Computed values

Compound	Symmetry	Theory	Result
ZrNbSe4	C2/m	r²SCAN+rVV10	optical absorption per unit volume of a small spherical particle in water between 400 and 700 nm 17 μm²/μm³; optical absorption per unit volume of a small spherical particle in water between 700 and 1350 nm 7.0 μm²/μm³
K2Mo2O5(SeO3)2	Pnma	hybrid DFT (HSE06)	calculated minimum direct band gap 4.06 eV; calculated band gap in the presence of spin-orbit coupling 4.04 eV
Sr3In4Sn2	C2/m	DFT (r2SCAN)	Vzz(Sn) -18.0 ×10²¹ V/m²; asymmetry parameter of the electric field gradient at Sn 0.33
Pd7Ag4Au	P-1	DFT (r2SCAN)	density of states at the Fermi level with spin-orbit coupling 0.66 per eV per atom